Calculated properties

r2SCAN+rVV10 on rescaled r2SCAN geometries gives B trapped at a vacancy of Nb in NbSi2 (space group P6222) (B next to 4 Si, including the vacancy's formation, B taken from B2H6 with release of H2, removed Nb referred to the pure element) (remark: not checked against measurements) a solution energy E_sol excluding zero-point energy of 4.44 eV and an energy of dissolution (r2SCAN ZPVE included) of 4.11 eV.
optB86b-vdW on r2SCAN geometries gives a substitutional Ga impurity at the Zr site in zirconium nitride (space group Fm-3m) (Δμi ≤ 0 and vacancy E_f ≥ 0 as the only bounds on the rich limits, no limits from other compounds) (remark: not checked against measurements) a solution energy of Ga under Zr-rich conditions, relative to bulk Ga of 4.21 eV and a solution energy of Ga under N-rich conditions, relative to bulk Ga of 1.40 eV.
PBEsol on r2SCAN geometries predicts that a substitutional K impurity at the Al site in purple plague (space group Fm-3m) (Δμi ≤ 0 and vacancy E_f ≥ 0 as the only bounds on the rich limits, no limits from other compounds) (remark: not checked against measurements; may not be converged with the cell's size) has a solution energy of K under Au-rich conditions, relative to bulk K of 2.55 eV and a solution energy of K under Al-rich conditions, relative to bulk K of 3.23 eV.
optB86b-vdW on r2SCAN geometries gives a substitutional Pt impurity at the Ni site in trinickel silicide (space group Pm-3m) (remark: not checked against measurements) a dissolution energy of Pt with elemental bulk Pt and Ni as reference states of 0.20 eV.
r2SCAN+rVV10 on rescaled r2SCAN geometries gives interstitial I in NiAl (space group Pm-3m) (most stable site, I taken from HI with release of H2) (remark: not checked against measurements; the lowest interstitial has a host atom off its site, which may take a high barrier to reach; the small cell strains the interstitial, raising its energy) a solution energy E_sol excluding zero-point energy of 9.89 eV and an energy of dissolution (r2SCAN ZPVE included) of 9.90 eV.
DFT-r2SCAN gives an extra P atom in amorphous Ru50Ta50 (relaxed from the largest voids, mean over sites) (remark: not checked against measurements; a learned potential made the glass) a solution energy referenced to bulk P of -1.73 eV and a transition-state solution energy for the easiest hop, relative to bulk phosphorus of -0.59 eV.
DFT-r2SCAN gives Re on Al's site in V2AlC (space group P63/mmc) (remark: not checked against measurements) a dissolution energy of Re with elemental bulk Re and Al as reference states of 0.96 eV.
RPBE on r2SCAN geometries predicts that Li at an interstitial site in tantalum diboride (space group P6/mmm) (remark: not checked against measurements; it pushes an atom of B off its site) has a solution energy of Li relative to bulk Li of 5.70 eV.